Q: What does optB86b-vdW give for the (100) surface plane of barium iron cobalt arsenide (BaFeCoAs2) (space group I-4m2) (3.9 Å thick film) (remark: doubtful: it includes the strain energy of another functional's geometry)?
A: The surface energy is 1.32 J/m².

Q: What does r2SCAN give for the (110) surface plane of aluminum arsenide (AlAs) (12.0 Å thick film)?
A: The surface energy is 0.87 J/m².

Q: What does PBEsol give for the InAgSSe (11-20) surface (space group R3m) (5.8 Å thick film)?
A: The surface energy is 0.67 J/m².

Task: estimate the PET-OMat-S+D3(BJ) (machine-learned potential) result for the Ga2BAs3 (11-20) surface (space group P3m1) (3.9 Å thick film).
Answer: surface energy 0.60 J/m²

Task: estimate the PBEsol result for the (001) surface plane of ruthenium nickel silicide (RuNiSi2) (space group P21) (9.1 Å thick film).
Answer: surface energy 2.13 J/m²

Q: What does WC give for the ZnHg3Se2Te2 (010) surface (space group Cm) (8.7 Å thick film) (remark: doubtful: it includes the strain energy of another functional's geometry)?
A: The surface energy is 0.26 J/m².

Task: estimate the PBE+D4 result for the (110) surface of zinc-blende ZnSe (space group F-43m) (8.0 Å film) (remark: doubtful: it includes the strain energy of another functional's geometry).
Answer: surface energy 0.53 J/m²
In experiments on the (110) surface of ZnSe (F-43m), the surface energy is 0.6 J/m² ((110) face, fracture energy, fracture experiments).

Task: estimate the PBE result for the (10-10) surface of Cu2Al3 (space group P-3m1) (7.2 Å film).
Answer: surface energy 1.38 J/m²

Task: estimate the LDA result for the Sn2Si3C2Ge3 (11-20) surface (space group R3m) (5.6 Å thick film).
Answer: surface energy 0.68 J/m²

Q: What does rSCAN give for the rock-salt InN (001) surface (11.8 Å thick film) (remark: doubtful: it includes the strain energy of another functional's geometry)?
A: The surface energy is 1.04 J/m².

Task: estimate the PBE result for the ZnHgSeTe (11-20) surface (space group R3m) (6.4 Å thick film) (remark: doubtful: it includes the strain energy of another functional's geometry).
Answer: surface energy 0.18 J/m²

Task: estimate the r2SCAN result for the (010) surface of PtPdSi (space group C2/m) (5.9 Å film) (remark: doubtful: it includes the strain energy of another functional's geometry).
Answer: surface energy 1.42 J/m²

Q: What does LDA give for the SiPb (11-20) surface (space group P63mc) (8.8 Å thick film) (remark: doubtful: it includes the strain energy of another functional's geometry)?
A: The surface energy is 0.67 J/m².

Q: What does PBEsol give for the (11-20) surface of InBAs2 (space group P3m1) (3.8 Å film)?
A: The surface energy is 0.20 J/m².

Q: What does Stillinger-Weber (force field) give for the zinc-blende CdS (110) surface (14.4 Å thick film)?
A: The surface energy is 0.92 J/m².

Q: What does PBE give for the ZnMgHF3 (110) surface (space group Cmcm) (4.5 Å thick film) (remark: doubtful: it includes the strain energy of another functional's geometry)?
A: The surface energy is 0.54 J/m².